r2SCAN+U predicts that YMoO3 (R3c, no. 161) has a volume of 13.0 Å³/atom.